{"formula": "clean Al(111) single-crystal surface", "case": "ordered monolayer of the amine C18H39N (R-NH2 → RNH2*, R = octadecyl), 4.15 molecules/nm², 2 per cell", "xc": "r²SCAN+rVV10 on rev-vdW-DF2 geometries", "remark": "this kind of calculation missed its lab check; such changes were mostly too negative; a thicker slab binds a little more weakly; its size may be too small, as electrons may leak into the layer", "ΔΦ [eV]": -2.67}
{"formula": "copper dialuminide (CuAl2)", "sg": "I4/mcm, tetragonal", "case": "Cl randomly substituted for Al, 9% of Al sites, equivalent to 6.2 per 100 total lattice sites", "xc": "PBEsol", "remark": "the lattice partly rebuilt itself on relaxing", "mass per unit volume [g cm⁻³]": 4.36, "volume dilatation referred to a perfect lattice of as many sites (uncertain by no less than 0.5 percentage points) [%]": 4.3}
{"formula": "bare Ge(100), with buckled dimers (p(2×2))", "case": "Hf atom (in C6H18HfN3; bonded to 2 N and 2 H, and to 2 Ge of the surface) of the adsorbed product of the step Hf(NMe2)3* → Hf(NMe2)2* + NMe2* (earlier: Hf(NMe2)4 dissociates at its bond to NMe2), coverage 0.78 per nm²", "xc": "PBEsol ΔSCF on r²SCAN+rVV10 geometries", "remark": "not checked against measurements; the product may have lower forms; less sure, as electrons probably drifted into a level that the hole pulls down; less sure for a transition metal in a compound", "XPS chemical shift of Hf 4f7/2 with respect to Hf bonded to 4 N in TDMAHf vapor [eV]": 0.58}
{"formula": "amorphous In-Ga-Zn oxide (In:Ga:Zn = 3:2:1)", "case": "In atom (bonded to 5 O; to 4 O without the defect; 3.50 Å from the defect) at interstitial H (charge -1; as H on metal; nearest metals In at 1.8 Å, Zn at 2.1 Å, Ga at 2.7 Å, Zn at 3.1 Å and Ga at 3.5 Å)", "xc": "LAK on r²SCAN geometries", "remark": "such values missed their lab check, which had only other elements; a learned potential made the glass; usually not the lowest form at this charge", "indium-115 quadrupolar coupling C_Q [MHz]": -376}
{"formula": "YF3(010) surface", "case": "ligand transfer F* + TiCl4 → Cl* + TiFCl3, which hands Cl to a top Y atom (originally bonded to 8 F), lateral cell area of 1.66 nm²", "xc": "transition-state theory on RPBE//r²SCAN+rVV10", "remark": "r2SCAN+rVV10 missed its lab check on barriers; a higher saddle may lie on the way; a lower path may exist; the saddle may be that of another motion; this method's largest rise lies between other states", "log10 of the rate per empty site in s⁻¹ for gas-phase reactant at 1 Torr crossing the barrier at 150 °C": -8.3, "log10 of the rate per empty site in s⁻¹ for gas-phase reactant at 1 Torr crossing the barrier at 250 °C": -6.6, "log10 of the rate per empty site in s⁻¹ for gas-phase reactant at 1 Torr crossing the barrier at 350 °C": -5.4}
{"formula": "gas-phase dissociative electron attachment e⁻ + ScCl3(PMe3) → ScCl2(PMe3) + Cl⁻", "xc": "ωB97M-V//ωB97X-D3(BJ)", "remark": "not checked against measurements", "thermochemical threshold E_th(0 K) [eV]": 1.76}
{"formula": "HBr on the fluorinated (001) surface of monoclinic ZrO2 carrying 7.5 bridging F atoms per nm²", "case": "molecular adsorbate, areal density 0.93 nm⁻²", "xc": "r²SCAN+rVV10", "remark": "at best metastable, as a reacted form is lower in r2SCAN+rVV10", "closest bonding distance of adsorbate Br to surface Zr [Å]": 3.09, "largest Br-H bond length change upon adsorption [Å]": 0.011}
{"formula": "LiIr3", "sg": "Imm2", "xc": "LAK", "remark": "not checked against measurements", "combined area of the spin-up and spin-down Fermi surfaces [Å⁻²]": 38.9, "⟨v_F⟩ [×10⁵ m/s]": 6.18, "density of states at the Fermi level [states/(eV atom)]": 0.620}
{"formula": "bare p(2×2) buckled-dimer (100) surface of silicon modified by adding 6.8 HBr per square nanometer", "case": "recoil ejection of SiHBr2 from the surface, recoil: 3.642 eV to whole SiHBr2, direction: outward normal, surface attachment: 1 Si-Si bond, depth of group's Si below highest atom: 1.29 Å, cell: 1.18 nm², temperature: 0 K, one trajectory", "xc": "r²SCAN molecular dynamics", "maximum atomic displacement in the slab as the SiHBr2 clears the surface [Å]": 0.58}
{"formula": "gallium(III) phosphide (GaP)", "case": "Mg_Ga–Vac_P center, charge -3, spin 1/2, about Cs symmetry, nucleus: P with 4 Ga at 2.36 to 2.38 Å, 6.27 Å from the atom with the most spin, mean of 2 alike", "xc": "DD-PBE0 on HSE06 geometries", "atomic spin population (Voronoi partitioning) [electrons]": 0.019}
{"formula": "a Si vacancy near the interface of HfO2/SiO2 on Si0.75Ge0.25(001) strained to Si", "case": "7.3 Å into the Si0.75Ge0.25 from interface 4, the lower (001) face of Si0.75Ge0.25 against SiO2, at a site bonded to 1 Ge + 3 Si", "xc": "HSE06", "remark": "one site in one model; this method missed its lab check", "isotropic hyperfine coupling constant A_iso of the 29Si nucleus with the most spin density, charge state -1 [MHz]": -282.5}
{"formula": "amorphous In-Ga-Zn oxide (In:Ga:Zn = 10:1:1)", "case": "O atom (bonded to 2 In and 1 Ga; 3.86 Å from the defect) at interstitial H (charge +1; as a hydroxyl; nearest metals In at 2.6 Å, In at 2.6 Å, Zn at 2.7 Å, In at 2.8 Å and In at 3.3 Å)", "xc": "HSE06 on r²SCAN geometries", "remark": "such values missed their lab check; a learned potential made the glass", "¹⁷O NMR quadrupolar coupling parameter C_Q [MHz]": 5.11}